First-principles data

## alpha-GaGeTe, start: r²SCAN
GW (G₀W₀@r2SCAN) results
calculated band gap: 1.10 eV

## Na2ZrS3 (space group C2/m)
hybrid DFT (HSE06) results
calculated band gap: 2.68 eV

## strontianite (SrCO3) (space group Pnma)
hybrid DFT (HSE06) results
calculated band gap: 6.45 eV

## AgHgSCl (space group #10)
r2SCAN+rVV10 results
calculated band gap: 1.47 eV